{"formula": "ScRhBi2", "sg": "P4/nmm", "xc": "DFT (r2SCAN)", "N(EF) [per eV per atom]": 0.52}